DFT results

| Formula | Symmetry | Theory | Result |
|---|---|---|---|
| tetragonal BaAg₂GaSn | P4/nmm | DFT-r2SCAN | Bader volume averaged over Ba sites 27.2 Å³; Bader volume averaged over Ag sites 24.5 Å³; Bader volume averaged over Ga sites 20.9 Å³; Bader volume averaged over Sn sites 28.2 Å³ |
| hexagonal SrPd₃Be₂ | P6/mmm | DFT-r2SCAN | Bader volume averaged over Sr sites 17.4 Å³; Bader volume averaged over Pd sites 23.4 Å³; Bader volume averaged over Be sites 3.2 Å³ |
| tetragonal Ba₂SrZn₃ | P4/mmm | DFT-r2SCAN | Bader volume averaged over Ba sites 31.0 Å³; Bader volume averaged over Sr sites 22.4 Å³; Bader volume averaged over Zn sites 36.3 Å³ |
| trigonal TiSnNbO₆ | P3̄1c | r2SCAN+U | Bader volume averaged over Ti sites 7.0 Å³; Bader volume averaged over Sn sites 11.2 Å³; Bader volume averaged over Nb sites 9.2 Å³; Bader volume averaged over O sites 12.6 Å³ |
| C13H14AgBF4N2S2 | P-1 | r2SCAN+rVV10 | Bader volume averaged over F sites 15.8 Å³ |
| monoclinic Hf₂IrGe₂ | C2/m | DFT-r2SCAN | Bader volume averaged over Hf sites 14.4 Å³; Bader volume averaged over Ir sites 22.1 Å³; Bader volume averaged over Ge sites 18.7 Å³ |
| monoclinic Ca₂YScSe₄ | P2/m | DFT-r2SCAN | Bader volume averaged over Ca sites 13.6 Å³; Bader volume averaged over Y sites 15.8 Å³; Bader volume averaged over Sc sites 12.3 Å³; Bader volume averaged over Se sites 33.8 Å³ |
| La6RhAu2C | P21/c | DFT-r2SCAN | Bader volume averaged over La sites 26.4 Å³; Bader volume averaged over Rh sites 30.3 Å³; Bader volume averaged over Au sites 39.5 Å³; Bader volume averaged over C sites 19.1 Å³ |
| hexagonal Zr₉W₄B | P6₃/mmc | DFT-r2SCAN | Bader volume averaged over Zr sites 18.2 Å³; Bader volume averaged over W sites 23.9 Å³; Bader volume averaged over B sites 19.7 Å³ |
| trigonal TlBiCdCl₆ | P3̄1c | r2SCAN+rVV10 | Bader volume averaged over Tl sites 32.7 Å³; Bader volume averaged over Bi sites 20.5 Å³; Bader volume averaged over Cd sites 15.9 Å³; Bader volume averaged over Cl sites 33.6 Å³ |
| monoclinic ordered Sn₀.₅Ge₀.₅Te | Pm | r2SCAN+rVV10 | Bader volume averaged over Sn sites 25.0 Å³; Bader volume averaged over Ge sites 22.9 Å³; Bader volume averaged over Te sites 36.3 Å³ |
| CaIrZnGa | C2/m | DFT-r2SCAN | Bader volume averaged over Ca sites 14.0 Å³; Bader volume averaged over Ir sites 25.9 Å³; Bader volume averaged over Zn sites 18.6 Å³; Bader volume averaged over Ga sites 17.1 Å³ |
| orthorhombic SrCaGa | Pnma | DFT-r2SCAN | Bader volume averaged over Sr sites 26.4 Å³; Bader volume averaged over Ca sites 22.4 Å³; Bader volume averaged over Ga sites 52.3 Å³ |
| PrB6 | Pm-3m | DFT-r2SCAN | Bader volume averaged over Pr sites 18.8 Å³; Bader volume averaged over B sites 8.7 Å³ |
| orthorhombic Zr₃Rh₅ | Cmmm | DFT-r2SCAN | Bader volume averaged over Zr sites 12.5 Å³; Bader volume averaged over Rh sites 18.8 Å³ |
| CsRb2MnH6 | Fm-3m | DFT-r2SCAN | Bader volume averaged over Cs sites 35.3 Å³; Bader volume averaged over Rb sites 29.0 Å³; Bader volume averaged over Mn sites 11.7 Å³; Bader volume averaged over H sites 11.9 Å³ |